## ordered Hf1.5Zr0.5CN in Pm, +1% [001] uniaxial strain
revTPSS results
mean density of states in a window of roughly ±0.2 eV centred on E_F: 0.247 states/eV per atom

## Fe2PtPdNi4 in Pmmm
DFT-PBEsol results
mean density of states in a window of roughly ±0.2 eV centred on E_F: 0.816 states/eV per atom
spin polarization around the Fermi energy: -61.73 %
largest local spin magnetic moment μ_spin: 2.980 μB

## HfNbSe4 in P2/m
DFT-PBE results
mean density of states in a window of roughly ±0.2 eV centred on E_F: 0.431 states/eV per atom

## hcp zirconium
DFT-PBE results
mean density of states in a window of roughly ±0.2 eV centred on E_F: 1.015 states/eV per atom

## TlGaSeTe in P63mc
PBE+D3 results
remark: doubtful
mean density of states in a window of roughly ±0.2 eV centred on E_F: 0.095 states/eV per atom

## CuPtInPb in F-43m, fixed LiPtInPb cell
DFT-PBE results
mean density of states in a window of roughly ±0.2 eV centred on E_F: 0.531 states/eV per atom
average Fermi velocity: 7.730 10⁵ m/s

## WCoCuAl in P4mm, +2% uniaxial strain along [100], other dimensions held
DFT-r2SCAN results
mean density of states in a window of roughly ±0.2 eV centred on E_F: 0.512 states/eV per atom
average Fermi velocity: 3.941 10⁵ m/s
total energy per atom referenced to zero strain: 5.104 meV/atom
uniaxial tensile stress (negative in compression): 6.431 GPa

## KVAs in P4/nmm
DFT-PBE results
mean density of states in a window of roughly ±0.2 eV centred on E_F: 0.870 states/eV per atom

## Fe2SeTe in P3m1
rSCAN results
mean density of states in a window of roughly ±0.2 eV centred on E_F: 0.875 states/eV per atom
average Fermi velocity: 1.583 10⁵ m/s
largest local spin magnetic moment μ_spin: 3.116 μB

## MnAu2 in I4/mmm, fixed BeAu2 cell
DFT-r2SCAN results
mean density of states in a window of roughly ±0.2 eV centred on E_F: 0.375 states/eV per atom
average Fermi velocity: 8.490 10⁵ m/s
spin polarization around the Fermi energy: -32.15 %
largest local spin magnetic moment μ_spin: 3.933 μB
experiment: unstrained MnAu2 (tetragonal, I4/mmm): ordered moment = 3.04 μB (for Mn, 290 K)

## SnCuO2 in P4mm
PBE+D3(BJ) results
mean density of states in a window of roughly ±0.2 eV centred on E_F: 0.434 states/eV per atom
average Fermi velocity: 3.303 10⁵ m/s

## SnGeSi3 in R3m, +1% biaxial strain in the (0001) plane
DFT-PBE results
mean density of states in a window of roughly ±0.2 eV centred on E_F: 0.035 states/eV per atom
total energy per atom referenced to zero strain: 2.249 meV/atom
average in-plane normal stress (+ tensile, − compressive): 1.490 GPa

## AlSb in Pmmn, -1.6% biaxial strain in the (100) plane
DFT-PBE results
mean density of states in a window of roughly ±0.2 eV centred on E_F: 0.482 states/eV per atom
average Fermi velocity: 7.135 10⁵ m/s
total energy per atom referenced to zero strain: 3.620 meV/atom
average in-plane normal stress (+ tensile, − compressive): -1.494 GPa

## AgCuPdSn in F-43m
DFT-PBE results
mean density of states in a window of roughly ±0.2 eV centred on E_F: 0.342 states/eV per atom
average Fermi velocity: 9.804 10⁵ m/s

## InCu3O2 in R-3m, under 7.5 GPa
DFT (LDA) results
mean density of states in a window of roughly ±0.2 eV centred on E_F: 0.121 states/eV per atom

## NiIn2 in I4/mcm
DFT-PBE results
remark: doubtful
mean density of states in a window of roughly ±0.2 eV centred on E_F: 0.461 states/eV per atom

## rutile vanadium dioxide in P4_2/mnm
DFT-r2SCAN results
mean density of states in a window of roughly ±0.2 eV centred on E_F: 0.461 states/eV per atom
spin polarization around the Fermi energy: 100 %
largest local spin magnetic moment μ_spin: 1.127 μB

## Cr2CO in P-6m2
DFT-PBE results
remark: doubtful
mean density of states in a window of roughly ±0.2 eV centred on E_F: 0.789 states/eV per atom
average Fermi velocity: 3.453 10⁵ m/s

## CoTe2 (cobalt ditelluride), sheet
DFT-r2SCAN results
mean density of states in a window of roughly ±0.2 eV centred on E_F: 0.509 states/eV per atom

## Fe2Co3Pt3 in P-4m2, +1.6% biaxial strain in the (001) plane
DFT-PBE results
mean density of states in a window of roughly ±0.2 eV centred on E_F: 0.791 states/eV per atom
spin polarization around the Fermi energy: -56.57 %
largest local spin magnetic moment μ_spin: 3.074 μB
total energy per atom referenced to zero strain: 4.468 meV/atom
average in-plane normal stress (+ tensile, − compressive): 3.720 GPa

## tetragonal zirconium trialuminide
DFT (LDA) results
mean density of states in a window of roughly ±0.2 eV centred on E_F: 0.273 states/eV per atom

## TaWN2 in Pmm2, +3% biaxial strain in the (010) plane
DFT-r2SCAN results
mean density of states in a window of roughly ±0.2 eV centred on E_F: 0.419 states/eV per atom
average Fermi velocity: 4.924 10⁵ m/s
total energy per atom referenced to zero strain: 45.15 meV/atom
average in-plane normal stress (+ tensile, − compressive): 21.99 GPa

## Ga2Al2N3As in P3m1, +1% uniaxial strain along [11-20]
DFT-PBE results
mean density of states in a window of roughly ±0.2 eV centred on E_F: 0.137 states/eV per atom
total energy per atom referenced to zero strain: 0.828 meV/atom
uniaxial tensile stress (negative in compression): 2.028 GPa

## CoNiCuAl in P4mm, on the lattice of IrNiCuAl
LAK results
mean density of states in a window of roughly ±0.2 eV centred on E_F: 0.681 states/eV per atom
spin polarization around the Fermi energy: -49.87 %
largest local spin magnetic moment μ_spin: 2.024 μB

## NbAlB4 in Pmmm
DFT-PBE results
mean density of states in a window of roughly ±0.2 eV centred on E_F: 0.224 states/eV per atom

## ZrTi2NiSi4 in Pm
DFT-PBEsol results
mean density of states in a window of roughly ±0.2 eV centred on E_F: 0.579 states/eV per atom

## SiPdGe in P4/nmm
DFT-PBE results
mean density of states in a window of roughly ±0.2 eV centred on E_F: 0.460 states/eV per atom
orientationally averaged unscreened plasma frequency: 7.518 eV
ab-plane unscreened plasma frequency: 7.430 eV
unscreened plasma frequency along c: 7.691 eV
direction-averaged ρλ: 8.152 10⁻¹⁶ Ω m²
basal-plane ρλ: 8.436 10⁻¹⁶ Ω m²

## B2 NiAl in Pm-3m
r²SCAN+rVV10 results
mean density of states in a window of roughly ±0.2 eV centred on E_F: 0.395 states/eV per atom
average Fermi velocity: 7.628 10⁵ m/s
orientationally averaged unscreened plasma frequency: 7.355 eV
direction-averaged ρλ: 7.253 10⁻¹⁶ Ω m²

## Hf2W2C3 in R-3m, +0.5% [0001] uniaxial strain
DFT-r2SCAN results
mean density of states in a window of roughly ±0.2 eV centred on E_F: 0.494 states/eV per atom

## Mg3Au in P63/mmc, +0.8% biaxial strain in the (0001) plane
DFT-PBE results
mean density of states in a window of roughly ±0.2 eV centred on E_F: 0.315 states/eV per atom
total energy per atom referenced to zero strain: 1.167 meV/atom
average in-plane normal stress (+ tensile, − compressive): 1.116 GPa

## HfTi2VSi4 in Pmmm
revPBE results
mean density of states in a window of roughly ±0.2 eV centred on E_F: 0.592 states/eV per atom

## AuInAsCl in P3m1
DFT-r2SCAN results
mean density of states in a window of roughly ±0.2 eV centred on E_F: 0.422 states/eV per atom